Simulation summary

hexagonal K3MnS4 [P-6] / r2SCAN+rVV10 / volume per atom 28.6 Å^3/atom
monoclinic Rb3Pd2Sc3Se10 [Cm], no spin / r2SCAN+rVV10 / volume per atom 28.3 Å^3/atom
orthorhombic KNaAu2O4 [Amm2] / r2SCAN+rVV10 / volume per atom 14.4 Å^3/atom
tetragonal Mg2Ni4GeO8 [I4/mmm] / r2SCAN+U / volume per atom 9.7 Å^3/atom